Calculated properties

hydroxylated α-cristobalite SiO2(101) (single silanols, 4.9 OH/nm²), C atom (in C4H8O; bonded to H, O and C, and to O of the surface) of reacted butanal (turned into C4H9O2 (with OH from the slab, on Si)), coverage = 0.61/nm2
functional: PBEsol ΔSCF on r2SCAN+rVV10 geometries
remark: not checked against measurements; other products may be lower
core-level C 1s binding-energy shift (relative to C bonded to H, O and C in gaseous butanal): -0.05 eV